{"compound": "polar o-phase (Pca21) ZrO2 (010) film with 4 layers of metal ions and vacuum on both sides", "system": "polar c axis, bare surfaces", "method": "r2SCAN+rVV10", "remark": "not checked against measurements", "vertical distance from cation layer 1 to cation layer 2, counted from the surface and averaged over the upper and lower faces [Å]": 2.267, "vertical distance from cation layer 2 to cation layer 3, counted from the surface and averaged over the upper and lower faces [Å]": 2.720}
{"compound": "m-HfO2 (001) slab in vacuum (P21/c, 6 cation layers)", "system": "double-sided H2O adsorption, 3 per side per 26 Å² cell", "method": "r2SCAN+rVV10", "remark": "not checked against measurements", "vertical distance from cation layer 1 to cation layer 2, counted from the surface and averaged over the upper and lower faces [Å]": 2.612, "vertical distance from cation layer 2 to cation layer 3, counted from the surface and averaged over the upper and lower faces [Å]": 2.592, "vertical distance from cation layer 3 to cation layer 4, counted from the surface and averaged over the upper and lower faces [Å]": 2.595}
{"compound": "unsupported 3-cation-layer Hf0.5Zr0.5O2 (201) slab cleaved from the antipolar Pbca phase", "system": "clean slab, Hf and Zr on alternating planes, indexed to a 10.0 × 5.2 × 5.1 Å bulk cell", "method": "r2SCAN+rVV10", "remark": "not checked against measurements; the film left that phase as it relaxed, and what it became depends on the search", "distance between cation planes 1 and 2, counting from the side with the higher vacuum potential [Å]": 1.627, "distance between cation planes 2 and 3, counting from the side with the higher vacuum potential [Å]": 1.645}
{"compound": "free-standing (0001) film of 4 cation layers cut from hexagonal (P-3m1) La2O3", "system": "orientation referred to a 3.9 Å × 3.9 Å × 6.1 Å cell, in-plane strain ε_xx = ε_yy = +2%, uncovered faces", "method": "r2SCAN+rVV10", "remark": "not checked against measurements", "vertical distance from cation layer 1 to cation layer 2, counted from the surface and averaged over the upper and lower faces [Å]": 2.888, "vertical distance from cation layer 2 to cation layer 3, counted from the surface and averaged over the upper and lower faces [Å]": 3.032}